First-principles data

According to GGA-PBEsol, the W impurity on the (100) surface of Cu (No. 225) (unreconstructed, with the step along [011], on the vicinal (9 -1 1) surface with terraces 11.4 Å wide, one W per 7.6 Å of step, with W attached to the step as an adatom) (remark: converged only to about 0.04 eV) has a change in the work function from the clean surface's of -0.18 eV.

At the GGA-PBEsol level, the Sn impurity on the (0001) surface of Ru (No. 194) (unreconstructed, with the B step (close-packed, with a triangular microfacet), on the vicinal (01-19) surface with terraces 10.5 Å wide on average, between A and B steps in turn, one Sn per 8.1 Å of step, with Sn in place of a top-layer Ru atom in the terrace's middle) (remark: converged only to about 0.04 eV) shows a change in the work function from the clean surface's of -0.04 eV.

According to GGA-PBEsol, the In impurity on the (111) surface of Pd (No. 225) (unreconstructed, with the A step (close-packed, with a square microfacet), on the vicinal (557) surface with terraces 13.4 Å wide, one In per 8.2 Å of step, with In in place of a top-layer Pd atom in the terrace's middle) (remark: converged only to about 0.04 eV) has a change in the work function from the clean surface's of -0.07 eV.

According to GGA-PBEsol, adsorbed atomic H on the (110) surface of Mo (Im-3m) (unreconstructed, with the step along [1-11], on the vicinal (5 4 -1) surface with terraces 11.5 Å wide, one H per 8.1 Å of step, with H at the step, bonded to 2 Mo of the step's edge) (remark: converged only to about 0.04 eV) has a change in the work function from the clean surface's of 0.09 eV.

At the GGA-PBEsol level, adsorbed atomic O on the (111) surface of Ni (Fm-3m) (unreconstructed, with the A step (close-packed, with a square microfacet), on the vicinal (557) surface with terraces 12.0 Å wide, one O per 7.3 Å of step, with O in the terrace's middle, in an hcp hollow, bonded to 3 Ni of the terrace) (remark: converged only to about 0.04 eV) shows a change in the work function from the clean surface's of 0.09 eV.

According to GGA-PBEsol, the Ni impurity on the (111) surface of Rh (No. 225) (unreconstructed, with the B step (close-packed, with a triangular microfacet), on the vicinal (332) surface with terraces 12.3 Å wide, one Ni per 8.0 Å of step, with Ni in place of a top-layer Rh atom in the terrace's middle) (remark: converged only to about 0.04 eV) has a change in the work function from the clean surface's of 0.09 eV.

At the GGA-PBEsol level, adsorbed atomic H on the (111) surface of Pt (Fm-3m) (unreconstructed, with the B step (close-packed, with a triangular microfacet), on the vicinal (332) surface with terraces 12.8 Å wide, one H per 8.3 Å of step, with H in the terrace's middle, in an fcc hollow, bonded to 3 Pt of the terrace) (remark: converged only to about 0.04 eV) shows a change in the work function from the clean surface's of -0.02 eV.

According to GGA-PBEsol, the Cl adatom on the (111) surface of Ag (No. 225) (unreconstructed, with the A step (close-packed, with a square microfacet), on the vicinal (557) surface with terraces 14.1 Å wide, one Cl per 8.6 Å of step, with Cl in the terrace's middle, in an hcp hollow, bonded to 3 Ag of the terrace) (remark: converged only to about 0.04 eV) has a change in the work function from the clean surface's of 0.16 eV.